DFT results

r2SCAN predicts that Co₃Al₂O₈ [R3̄m, rhombohedral] has an ECS flatness of 1.44, an elongation ratio of the Wulff shape of 1 and a formation energy ΔE_f for a 5 nm crystallite of -1.803 eV per atom. r2SCAN gives magnesium aluminum oxide [Cm, monoclinic] an ECS flatness of 1. r2SCAN+rVV10 gives K₉Ga₂₅As₂₀ [P4̄3m, cubic] (remark: with most of the surface rearranged) an ECS flatness of 1, an elongation ratio of the Wulff shape of 1 and a formation energy ΔE_f for a 5 nm crystallite of -0.310 eV per atom.